formula	system	functional	remark	result
short-circuited Ru(0001)/Hf<sub>0.5</sub>Zr<sub>0.5</sub>O<sub>2</sub>(111)/Ru(0001) capacitor with a polar Pca2_1 film	6 cation planes thick, ordered alloy, hcp Ru strained to fit the film, abrupt single-domain model, polarization counted from cubic fluorite, with Hf in place of all the outermost cations at its top interface, polarized toward the top interface, planes counted from the interface that the polarization points away from	r2SCAN+rVV10	not checked against measurements	average atoms-in-molecules (AIM) charge per cation in cation layer 1 2.57 e; average atoms-in-molecules (AIM) charge per cation in cation layer 2 2.67 e; average atoms-in-molecules (AIM) charge per cation in cation layer 3 2.67 e; average atoms-in-molecules (AIM) charge per cation in cation layer 4 2.67 e; average atoms-in-molecules (AIM) charge per cation in cation layer 5 2.67 e; average atoms-in-molecules (AIM) charge per cation in cation layer 6 2.52 e
a shorted capacitor of polar (Pca21) ZrO2 (111) between Ru(0001) electrodes	6 cation planes thick, hcp Ru strained to fit the film, abrupt single-domain model, polarization counted from cubic fluorite, polarized from bottom to top, with one O vacancy just under cation plane 2 from the bottom (by its place in the cubic fluorite), on a site that is fourfold in the bulk, one per 46 Å², neutral cell, planes counted from the interface that the polarization points away from	r2SCAN+rVV10	not checked against measurements; the defect may be spread over several sites	average atoms-in-molecules (AIM) charge per cation in cation layer 1 2.51 e; average atoms-in-molecules (AIM) charge per cation in cation layer 2 2.67 e; average atoms-in-molecules (AIM) charge per cation in cation layer 3 2.69 e; average atoms-in-molecules (AIM) charge per cation in cation layer 4 2.68 e; average atoms-in-molecules (AIM) charge per cation in cation layer 5 2.68 e; average atoms-in-molecules (AIM) charge per cation in cation layer 6 2.53 e
TiN/Al<sub>0.67</sub>Sc<sub>0.33</sub>N/TiN stack in short circuit ((0001)-oriented wurtzite film, Ti-terminated (111) electrodes)	8 cation planes thick, ordered alloy with zigzag chains of the rarer cation, rock-salt TiN strained to fit the film, abrupt single-domain model, polarized from bottom to top, with one added N atom in the layer of cation plane 2 from the bottom, one per 55 Å², neutral cell, planes counted from the interface that the polarization points away from	r2SCAN+rVV10	not checked against measurements; the electrode is strained by up to 5.6%	average atoms-in-molecules (AIM) charge per cation in cation layer 1 2.16 e; average atoms-in-molecules (AIM) charge per cation in cation layer 2 2.23 e; average atoms-in-molecules (AIM) charge per cation in cation layer 3 2.23 e; average atoms-in-molecules (AIM) charge per cation in cation layer 4 2.23 e; average atoms-in-molecules (AIM) charge per cation in cation layer 5 2.23 e; average atoms-in-molecules (AIM) charge per cation in cation layer 6 2.23 e
short-circuited capacitor of tetragonal P4mm PbZr<sub>0.5</sub>Ti<sub>0.5</sub>O<sub>3</sub>(001) with TiC(001) electrodes	17 cation planes thick, ending in PbO, ordered alloy, rock-salt TiC strained to fit the film, abrupt single-domain model, planes counted from the interface that the polarization points away from	r2SCAN+rVV10	not checked against measurements; the electrode is strained by up to 7.7%	average atoms-in-molecules (AIM) charge per cation in cation layer 1 1.34 e; average atoms-in-molecules (AIM) charge per cation in cation layer 2 2.46 e; average atoms-in-molecules (AIM) charge per cation in cation layer 3 1.40 e; average atoms-in-molecules (AIM) charge per cation in cation layer 4 2.46 e; average atoms-in-molecules (AIM) charge per cation in cation layer 5 1.40 e; average atoms-in-molecules (AIM) charge per cation in cation layer 6 2.46 e
tetragonal KNbO<sub>3</sub>(001) thin film (space group P4mm) with vanadium (001) top and bottom electrodes shorted together	16 cation planes thick, ending in NbO2 below and KO above, bcc V strained to fit the film, abrupt single-domain model, polarized away from the top interface, planes counted from the interface that the polarization points away from	r2SCAN+rVV10	not checked against measurements; the electrode is strained by up to 5.8%	average atoms-in-molecules (AIM) charge per cation in cation layer 1 0.78 e; average atoms-in-molecules (AIM) charge per cation in cation layer 2 2.78 e; average atoms-in-molecules (AIM) charge per cation in cation layer 3 0.83 e; average atoms-in-molecules (AIM) charge per cation in cation layer 4 2.82 e; average atoms-in-molecules (AIM) charge per cation in cation layer 5 0.83 e; average atoms-in-molecules (AIM) charge per cation in cation layer 6 2.83 e
ferroelectric o-phase (Pca21) Hf<sub>0.5</sub>Zr<sub>0.5</sub>O<sub>2</sub> (001) layer between two grounded O-terminated RuO<sub>2</sub> (100) contacts	8 cation planes thick, ordered alloy, rutile RuO2 strained to fit the film, abrupt single-domain model, polarization counted from cubic fluorite, with 1/2 H added for each outermost cation at its top interface, polarized toward the top interface, planes counted from the interface that the polarization points away from	r2SCAN+rVV10	not checked against measurements; an electrode reconstructed	average atoms-in-molecules (AIM) charge per cation in cation layer 1 2.66 e; average atoms-in-molecules (AIM) charge per cation in cation layer 2 2.67 e; average atoms-in-molecules (AIM) charge per cation in cation layer 3 2.67 e; average atoms-in-molecules (AIM) charge per cation in cation layer 4 2.67 e; average atoms-in-molecules (AIM) charge per cation in cation layer 5 2.67 e; average atoms-in-molecules (AIM) charge per cation in cation layer 6 2.67 e
parallel-plate capacitor of wurtzite-type Al<sub>0.67</sub>Sc<sub>0.33</sub>N(0001) with both Pt(111) plates grounded	8 cation planes thick, ordered alloy with zigzag chains of the rarer cation, fcc Pt strained to fit the film, single domain, with In in place of all the outermost cations at its top interface, polarized toward the top interface, planes counted from the interface that the polarization points away from	r2SCAN+rVV10	not checked against measurements	average atoms-in-molecules (AIM) charge per cation in cation layer 1 2.23 e; average atoms-in-molecules (AIM) charge per cation in cation layer 2 2.22 e; average atoms-in-molecules (AIM) charge per cation in cation layer 3 2.22 e; average atoms-in-molecules (AIM) charge per cation in cation layer 4 2.23 e; average atoms-in-molecules (AIM) charge per cation in cation layer 5 2.23 e; average atoms-in-molecules (AIM) charge per cation in cation layer 6 2.22 e
short-circuited Cr(110)/ZrO<sub>2</sub>(001)/Cr(110) capacitor with a polar Pca2_1 film	thickness 8 cation planes, electrode bcc Cr matched to the film lattice, ideal abrupt monodomain model, polarization measured from the cubic fluorite reference, numbering starts at the interface that P points away from	r2SCAN+rVV10	not checked against measurements	average atoms-in-molecules (AIM) charge per cation in cation layer 1 2.41 e; average atoms-in-molecules (AIM) charge per cation in cation layer 2 2.68 e; average atoms-in-molecules (AIM) charge per cation in cation layer 3 2.68 e; average atoms-in-molecules (AIM) charge per cation in cation layer 4 2.68 e; average atoms-in-molecules (AIM) charge per cation in cation layer 5 2.68 e; average atoms-in-molecules (AIM) charge per cation in cation layer 6 2.68 e
wurtzite Al<sub>0.67</sub>Sc<sub>0.33</sub>N(0001) slab between two VN(001) contacts held at equal potential	abrupt-interface single-domain slab with 8 cation planes, minority cations forming ordered zigzag chains, film lattice imposed in plane on NaCl-structure VN, polarization directed toward higher plane numbers	r2SCAN+rVV10	not checked against measurements	average atoms-in-molecules (AIM) charge per cation in cation layer 1 2.22 e; average atoms-in-molecules (AIM) charge per cation in cation layer 2 2.23 e; average atoms-in-molecules (AIM) charge per cation in cation layer 3 2.23 e; average atoms-in-molecules (AIM) charge per cation in cation layer 4 2.23 e; average atoms-in-molecules (AIM) charge per cation in cation layer 5 2.23 e; average atoms-in-molecules (AIM) charge per cation in cation layer 6 2.23 e
a shorted capacitor of wurtzite AlN (0001) between WSi2(110) electrodes	8 cation planes thick, tetragonal WSi2 strained to fit the film, abrupt single-domain model, polarized from bottom to top, with one N moved from the film's outermost layer into the electrode at the top interface, one per 75 Å², neutral cell, planes counted from the interface that the polarization points away from	r2SCAN+rVV10	not checked against measurements; an electrode reconstructed	average atoms-in-molecules (AIM) charge per cation in cation layer 1 2.39 e; average atoms-in-molecules (AIM) charge per cation in cation layer 2 2.40 e; average atoms-in-molecules (AIM) charge per cation in cation layer 3 2.40 e; average atoms-in-molecules (AIM) charge per cation in cation layer 4 2.40 e; average atoms-in-molecules (AIM) charge per cation in cation layer 5 2.40 e; average atoms-in-molecules (AIM) charge per cation in cation layer 6 2.40 e
short-circuited W(110)/HfO<sub>2</sub>(001)/W(110) capacitor with a polar Pca2_1 film	8 cation planes thick, bcc W strained to fit the film, abrupt single-domain model, polarization counted from cubic fluorite, polarized from bottom to top, with one O moved from the film's outermost layer into the electrode at the top interface, one per 79 Å², neutral cell, planes counted from the interface that the polarization points away from	r2SCAN+rVV10	not checked against measurements	average atoms-in-molecules (AIM) charge per cation in cation layer 1 2.44 e; average atoms-in-molecules (AIM) charge per cation in cation layer 2 2.65 e; average atoms-in-molecules (AIM) charge per cation in cation layer 3 2.65 e; average atoms-in-molecules (AIM) charge per cation in cation layer 4 2.65 e; average atoms-in-molecules (AIM) charge per cation in cation layer 5 2.66 e; average atoms-in-molecules (AIM) charge per cation in cation layer 6 2.66 e
tetragonal P42/nmc Hf<sub>0.5</sub>Zr<sub>0.5</sub>O<sub>2</sub> (100) film sandwiched between Pt(110) electrodes under short-circuit conditions	8 cation planes thick, ordered alloy, clamped to the polar phase's lattice, pseudocubic indices, fourfold axis in the plane along the polar phase's long axis, fcc Pt strained to fit the film, abrupt single-domain model, planes counted from an interface, mean of both sides	r2SCAN+rVV10	not checked against measurements; the electrode is strained by up to 5.7%; an electrode reconstructed	average atoms-in-molecules (AIM) charge per cation in cation layer 1 2.55 e; average atoms-in-molecules (AIM) charge per cation in cation layer 2 2.67 e; average atoms-in-molecules (AIM) charge per cation in cation layer 3 2.67 e; average atoms-in-molecules (AIM) charge per cation in cation layer 4 2.67 e
short-circuited W(110)/Hf<sub>0.5</sub>Zr<sub>0.5</sub>O<sub>2</sub>(001)/W(110) capacitor with a polar Pca2_1 film	8 cation planes thick, ordered alloy, bcc W strained to fit the film, abrupt single-domain model, polarization counted from cubic fluorite, with V in place of all the outermost cations and 1/2 O added for each outermost cation at its top interface, polarized away from the top interface, planes counted from the interface that the polarization points away from	r2SCAN+rVV10	not checked against measurements	average atoms-in-molecules (AIM) charge per cation in cation layer 1 1.88 e; average atoms-in-molecules (AIM) charge per cation in cation layer 2 2.67 e; average atoms-in-molecules (AIM) charge per cation in cation layer 3 2.67 e; average atoms-in-molecules (AIM) charge per cation in cation layer 4 2.67 e; average atoms-in-molecules (AIM) charge per cation in cation layer 5 2.67 e; average atoms-in-molecules (AIM) charge per cation in cation layer 6 2.67 e
short-circuited Pt(110)/HfO<sub>2</sub>(001)/Pt(110) capacitor with a polar Pca2_1 film	8 cation planes thick, fcc Pt strained to fit the film, abrupt single-domain model, polarization counted from cubic fluorite, polarized from bottom to top, with one O moved from the film's outermost layer into the electrode at the top interface, one per 79 Å², neutral cell, planes counted from the interface that the polarization points away from	r2SCAN+rVV10	not checked against measurements; the electrode is strained by up to 6.2%; an electrode reconstructed; the defect may be spread over several sites	average atoms-in-molecules (AIM) charge per cation in cation layer 1 2.60 e; average atoms-in-molecules (AIM) charge per cation in cation layer 2 2.65 e; average atoms-in-molecules (AIM) charge per cation in cation layer 3 2.65 e; average atoms-in-molecules (AIM) charge per cation in cation layer 4 2.65 e; average atoms-in-molecules (AIM) charge per cation in cation layer 5 2.66 e; average atoms-in-molecules (AIM) charge per cation in cation layer 6 2.66 e
ferroelectric o-phase (Pca21) Hf<sub>0.5</sub>Zr<sub>0.5</sub>O<sub>2</sub> (001) layer between two grounded N-terminated TiN (111) contacts	8 cation planes thick, ordered alloy, rock-salt TiN strained to fit the film, abrupt single-domain model, polarization counted from cubic fluorite, with 1 O removed for each outermost cation at its top interface, polarized away from the top interface, planes counted from the interface that the polarization points away from	r2SCAN+rVV10	not checked against measurements	average atoms-in-molecules (AIM) charge per cation in cation layer 1 2.56 e; average atoms-in-molecules (AIM) charge per cation in cation layer 2 2.66 e; average atoms-in-molecules (AIM) charge per cation in cation layer 3 2.66 e; average atoms-in-molecules (AIM) charge per cation in cation layer 4 2.66 e; average atoms-in-molecules (AIM) charge per cation in cation layer 5 2.67 e; average atoms-in-molecules (AIM) charge per cation in cation layer 6 2.67 e